Calculated properties

Formula & Space group & Case & Method & Calculated band-gap energy [eV] \\
\hline
ordered AlSb$_{0.25}$P$_{0.75}$ & P-43m, #215 & uniaxial strain ∥ [001]: +2% & GW (G0W0 from PBE) & 1.12 \\
Rb2YCuCl6 & Fm-3m & - & HSE06 & 4.39 \\